First-principles data

excess carbon atom in a-TiSi, ensemble average over cells, tunneling effects ignored by r2SCAN + harmonic transition-state theory (remark: not checked against measurements; for H in metallic glasses such barriers are mostly above the measured ones; a learned potential made the glass; may be off by several orders of magnitude) → common logarithm of the diffusion coefficient D (m² s⁻¹) at 25 °C -44.9, common logarithm of the diffusion coefficient D (m² s⁻¹) at 100 °C -37.2, common logarithm of the diffusion coefficient D (m² s⁻¹) at 400 °C -23.5
180° domain wall on the (101̄0) plane in wurtzite Al₀.₅₀₀Zn₀.₂₅₀Ti₀.₂₅₀N, IDB* (zigzag) domain wall, one random supercell of 216 sites, no configurational averaging by HSE06 on r2SCAN+rVV10 geometries (remark: not checked against measurements) → areal energy density of the domain wall 172 mJ/m², mean barrier for uniform one-step translation of the domain wall without kinks or nuclei 305 mJ/m²
aqueous reaction H3PO4 + H4O4Si2 (SMILES O[Si]1(O)O[SiH2]O1) → Si(OH)2(OSiH2OH)(OP(O)(OH)2), 1 mol dm⁻³ in pure water, undissociated forms, no explicit solvent by DLPNO-CCSD(T)/CBS//B3LYP-D4 plus ωB97M-V/SMD solvation (remark: checked against only a few measurements) → reaction Gibbs energy ΔrG at 25 °C -84.5 kJ mol⁻¹
wurtzite GaN with Y on 8.33% of the cation sites, (0001) film at +1% biaxial strain, one quasi-random Ga44Y4N48 cell, single domain by DFT-PBEsol (remark: not checked against measurements) → elastic stiffness coefficient c11 (Voigt notation) 292 GPa, elastic stiffness coefficient c12 (Voigt notation) 116 GPa, elastic stiffness coefficient c13 (Voigt notation) 99 GPa, elastic stiffness coefficient c33 (Voigt notation) 298 GPa, elastic stiffness coefficient c44 (Voigt notation) 84 GPa
a free-standing (111) film of 2 cation layers cut from polar orthorhombic (Pca21) ZrO2, polar axis c, with 4 H2O taken up on each face per 46 Å² cell by HSE06 on r2SCAN+rVV10 geometries (remark: not checked against measurements; some molecules are loosely bound and turn easily; sensitive to the arrangement of H) → vacuum-level shift on going from the negatively to the positively polarised face -0.38 eV, change in ionization potential relative to the bare film (from the bulk VBM, averaged over both surfaces) -1.31 eV
ZnGaInO₄ in P2/m, monoclinic, point defect P_O, cation-ordered structure, O site coordinated by 3 In + 1 Zn, average distance 2.12 Å, total magnetic moment 0 μB for q = +7 and 1 μB for q = +6, metastable configuration for q = +7 by DFT-HSE06 (remark: it has rearranged away from the named sites; one charge is never the lowest (negative U); an unsure charge correction; one vibration describes it poorly; from an extrapolated curve; such values missed their lab check) → Huang-Rhys parameter for charge state +6, from the relaxed geometry of charge state +7 96
β-Si₃N₄ in P6₃/m, hexagonal, point defect V_N, charge state -2, total spin 1/2, N site with CN = 3 (avg. N–Si 1.74 Å), point group ≈ Cs by DD-PBE0 on HSE06 geometries → integrated spin density summed over all N sites 0.29 electrons, integrated spin density summed over all Si sites 0.71 electrons
electron-induced heterolytic cleavage TaCl(NH₂) → Ta(NH₂)⁺ + Cl⁻ in the gas phase by PBE0-D3(BJ)//ωB97X-D3(BJ) (remark: not checked against measurements; a ground state's spin is unsure) → 0 K thermochemical threshold energy 8.24 eV
In-Ga-Zn oxide (amorphous, 3:1:2 metal atomic ratio), H atom (of a hydroxyl; nearest O at 0.999 and 1.62 Å; its O has In at 2.20 Å (which has 6 O), In at 2.20 Å (4 O), In at 2.25 Å (6 O)) at an O vacancy holding two H (charge +2; as one H on metal and a hydroxyl; the missing O was bonded to 2 In, 1 Ga and 1 Zn; nearest metals In at 2.0 Å, In at 2.2 Å, Ga at 2.2 Å, Zn at 2.9 Å and Ga at 3.4 Å) by DFT-r2SCAN (remark: such values missed their lab check, which had only other elements; a learned potential made the glass) → ²H NMR quadrupolar coupling parameter C_Q 0.192 MHz, electric-field-gradient (EFG) asymmetry η 0.06
4H-SiC, point defect Al_C, 4H, C(h) site, charge state +1, 2 unpaired electrons, free-carrier scattering neglected, defect concentration 1×10²⁰ cm⁻³, directionally averaged by HSE06 (partly with r2SCAN force constants) + T-matrix and Boltzmann transport (remark: the same calculation in r2SCAN missed its lab check on dopants that give free carriers; the defect's scattering is probably a little low; leaves out scattering by the defect's spin or reorientation; from a small supercell, whose images affect the defect strongly) → relative reduction in κph (300 K) 64 %, 1/κ_defective − 1/κ_pristine at 300 K 3.8 m K/kW
clean Cu(111), trichloro(propyl)silane adsorbed, 0.88 nm² supercell by transition-state theory on optB88-vdW//r2SCAN+rVV10 (remark: not checked against measurements) → Arrhenius Ea for molecular desorption at 250 °C 0.66 eV, decadic logarithm of the molecular desorption rate constant in s⁻¹ at 150 °C 9.2, decadic logarithm of the molecular desorption rate constant in s⁻¹ at 250 °C 10.7, decadic logarithm of the molecular desorption rate constant in s⁻¹ at 350 °C 11.8, decadic logarithm of the molecular desorption rate constant in s⁻¹ at 450 °C 12.5
amorphous Ga-Zn oxide (Ga:Zn = 1:2), Ga atom (neighbours O at 1.84, 1.84, 1.84 and 1.90 Å; nearest metal Zn at 2.99 Å; 3.62 Å from the defect) at an O vacancy holding one H (charge 0; as H on metal; the missing O was bonded to 3 Ga; nearest metals Ga at 1.7 Å, Ga at 1.9 Å, Ga at 2.1 Å, Zn at 2.6 Å and Zn at 3.4 Å) by DFT-r2SCAN (remark: a learned potential made the glass; it may ionize in a larger cell; this form is never the stable one in HSE06) → integrated s spin density within the atom's PAW sphere 0.004 electrons, atomic p spin population (PAW sphere) 0.003 electrons, d-projected spin population within the atomic PAW sphere 0.001 electrons
methylated amorphous SiO₂ with 2.8 × 10¹⁴ Si-CH₃/cm² and 1.4 × 10¹⁴ OH/cm² (SiOCH model), reaction [C4H11O3Si]* + Ru(tmm)(CO)3 → [C4H11O3Si]Ru(tmm)(CO)2* + CO (Ru(tmm)(CO)3 = tricarbonyl(trimethylenemethane)ruthenium) at a full inhibitor layer of butyltrihydroxysilane (bound by Si(nBu)(OH)3 → SiC4H11O3* + H*; 2.8 per nm²), less one molecule per cell,, 1.45 nm² slab cell, gas phase at 10 Pa by transition-state theory on rev-vdW-DF2//r2SCAN+rVV10 (remark: not checked against measurements; an unconfirmed saddle; one patch of a glass that a learned potential made; the slab may have a lower form; with estimated vibrations) → Arrhenius activation energy referenced to the adsorbed state at 250 °C 1.92 eV, log10(k/s⁻¹) from the adsorbed state at 250 °C -5.4, base-10 logarithm of the reverse rate coefficient in s⁻¹ at 250 °C 8.3, base-10 logarithm of the reactive sticking coefficient, 250 °C -17.5
Mo–O bond cleavage in MoO₂(OH)-OMoO₂OH (a cluster model of MoO₃) by HF₂⁻ in aqueous solution, microsolvated by 3 extra waters, 1 mol/L etchant, metal binds the entering ligand first by ωB97M-V/C-PCM//B3LYP-D4 (remark: this method missed its lab check; the change with temperature is unreliable; rough, as its top isn't a saddle; the metal has fewer neighbors than in many solids, so may react far more easily than its film; the metal may hold too few waters; ωB97M-V's barriers on metals are below measured ones; forms with a further bridge, which can be much lower, were left out) → base-10 logarithm of the per-bond Eyring rate in s⁻¹ at 80 °C and an etchant concentration of 1 mol L⁻¹ 4.3
gas-phase reaction between GeCl₂ and SiH₃ yielding GeCl and SiH₃Cl by abstraction by PW6B95-D3(BJ)//ωB97X-D3(BJ) → enthalpy change of the reaction at 298 K -44.7 kJ mol⁻¹
surface step MoF₅* + H* ⟶ MoF₄* + HF* on Mo₃Si(110) terminated by Si by harmonic transition-state theory on optB88-vdW//rev-vdW-DF2 (remark: the same calculation in rev-vdW-DF2 missed its lab check on barriers; a bond is so stretched that an adsorbate may be little more than its pieces; a lower path, on which other bonds change too, may exist; a lower minimum than the products' lies just after the saddle) → log10 of the reverse rate constant in s⁻¹ at 300 °C, per site at unit coverages 4.3
single Cs atom adsorbed on unsupported monolayer h-BN with an O-substituted B vacancy (3 rim sites occupied by O), at the highest point of the minimum-energy path through the sheet by r2SCAN+rVV10 → shortest Cs–B interatomic distance 2.75 Å, sheet deformation energy 9.40 eV
amorphous Ga-Zn-O with Ga:Zn = 1:5, Zn atom (bonded to 4 O; to 5 O without the defect; 2.71 Å from the defect) at an O vacancy holding one H (charge +1; as H on metal; the missing O was bonded to 4 Zn; nearest metals Zn at 1.7 Å, Zn at 2.1 Å, Zn at 2.7 Å, Zn at 2.7 Å and Ga at 3.2 Å) by HSE06 on r2SCAN geometries (remark: such values missed their lab check; a learned potential made the glass) → ⁶⁷Zn NMR quadrupolar coupling parameter C_Q 20.8 MHz
free pair of neutral gallium and mercury atoms, lowest electronic state found, relative to the separated-atom limit by scalar-relativistic LDA (remark: not checked against measurements) → pair interaction energy at an interatomic distance of 1.4 Å 32.91 eV, pair interaction energy at an interatomic distance of 1.5 Å 20.84 eV, pair interaction energy at an interatomic distance of 1.6 Å 13.07 eV, pair interaction energy at an interatomic distance of 1.8 Å 4.781 eV, pair interaction energy at an interatomic distance of 2 Å 1.329 eV, pair interaction energy at an interatomic distance of 2.2 Å -0.058 eV
NbF₅ on hydroxylated α-Al₂O₃(0001) with 15.3 bridging OH per nm², undissociated, 0.73 molecules/nm² by ωB97M-V//r2SCAN+rVV10 (remark: not checked against measurements; counts from the monomer, though the vapour can be largely dimers; a bond of the surface opens) → Ead (negative values indicate attraction to the surface) -1.82 eV
gas-phase dissociation Ta(O)Me → TaMe + O by CCSD(T)//ωB97X-D3(BJ) (remark: not checked against measurements) → bond dissociation energy at 0 K 8.03 eV
gaseous AsH2(NiPr2) by PBE0-D3(BJ) → shortest As-H bond in the coordination sphere of the central atom 1.522 Å, longest As–H coordination distance at the As center 1.538 Å, R(As-N), central atom-ligand 1.841 Å, IAO atomic charge at the As center 0.35 e, atoms-in-molecules (AIM) charge of the central As atom 1.06 e
interstitial H near the interface of nitrided SiO2 on 4H-SiC(11-20), 5.3 Å into the 4H-SiC from interface 2, bonded to 1 C + 1 Si at charge +1, bonded to 4 Si at charge -1 by TASK (remark: one site in one model; its depth differs with its charge; the same calculation in HSE06 missed its lab check) → thermodynamic transition level ε(+1/-1) relative to the 4H-SiC valence band maximum 1.49 eV
substitutional Th at the Σ5(210)[001] symmetric tilt grain boundary in fcc Ir, 1 Th per 0.17 nm² of GB, tension ⊥ GB, 0 K, fixed lateral cell, 30-site bicrystal, min. lateral size 3.9 Å, GB–GB distance 13 Å, ε = 0 at the clean bicrystal's length by DFT-r2SCAN → distance between the Ir-Ir neighbours that the load stretches most (at the highest stress) 3.87 Å, radius of the largest void, to the nearest nucleus (at the highest stress) 2.5 Å, largest lateral slip between neighbouring atoms (at the highest stress) 0.1 Å
wurtzite AlN with Gd on 16.7% of the cation sites, (0001) film at -2% biaxial strain, one quasi-random Al40Gd8N48 cell, single domain by r2SCAN+rVV10 (remark: this method missed its lab check) → effective piezoelectric coefficient d33,f of a clamped film along the film normal 3.52 pm/V
MoO(CH₂CHCHCH₂)* → Mo(CH₂CHCHCH₂)* + O* on Mo(110) by rev-vdW-DF2 (remark: this method missed its lab check; close to its periodic image, so may depend on the cell's size; no saddle was found on the path) → proposed-path barrier height above the adsorbed initial state 0.72 eV
perovskite SrTiO3, (111) film at +1% biaxial strain, space group Cc, pseudocubic axes a ≤ b ≤ c by r2SCAN+rVV10 (remark: this method missed its lab check; functionals disagree on how polar it is; the cell is polar, so this may be a frozen ferroelectric's response; r2SCAN+rVV10 missed a lab check of how strain shifts anatase's soft mode; omits the quantum motion that keeps real SrTiO3 non-polar) → soft-mode frequency ωs in the a direction 36 cm-1, frequency of the soft mode polarized along b 34 cm-1, c-axis soft-mode frequency 34 cm-1, soft-mode fraction of the ionic dielectric constant along a 0.21, relative weight of the soft mode in the phonon part of the permittivity (E ∥ b) 0.41, soft-mode fraction of the ionic dielectric constant along c 0.39
HfFCl + Cl channel of gas-phase HfFCl₂ dissociation by r2SCAN-D4//ωB97X-D3(BJ) (remark: not checked against measurements) → bond dissociation energy at 0 K 5.43 eV
reaction CFCl₃(g) + e⁻ → CCl₃(g) + F⁻(g) by CCSD(T)//ωB97X-D3(BJ) (remark: not checked against measurements) → 0 K thermochemical threshold energy 1.16 eV
O atom in an interstitial position near the boundary between orthorhombic HfO₂(100) and amorphous SiO₂, 6.2 Å deep in the amorphous SiO₂ measured from interface #2, number of Si bonds 2 for charge 0 e and 2 for charge -2 e by HISS (remark: one site in one model; the defect moves or rebonds away from this site; its depth differs with its charge; the same calculation in HSE06 missed its lab check) → effective electron correlation energy, U_eff, of the defect in charge state -1 -0.63 eV
zero-bias MIM junction of FE HfO₂(001) (Pca2_1) with Pd(111) on both sides, monodomain ferroelectric 8 cation layers thick, fcc Pd strained to be commensurate with it, sharp interfaces, zero of polarization at cubic fluorite by TASK on r2SCAN+rVV10 geometries (remark: not checked against measurements; the electrode is strained by up to 5.3%; an electrode reconstructed) → internal electric field along the film normal (positive along the polarization) 2.6 MV/cm
solid Mo(C11H11)(allyl)(CO)2 (C11H11 has SMILES Cc1ccc(C)[c-]2cccc12), molecular solid, P21/c, 4 f.u. per primitive cell by r2SCAN-D4//rev-vdW-DF2 (remark: the same calculation in rev-vdW-DF2 missed its lab check on differences between like compounds) → electronic energy change on sublimation (no vibrational terms) 107.9 kJ mol⁻¹, estimated sublimation enthalpy ΔH_sub at 298 K (static ΔE_sub − 2RT) 103.0 kJ mol⁻¹, van der Waals (D4) contribution to the static-lattice sublimation energy 66.6 kJ mol⁻¹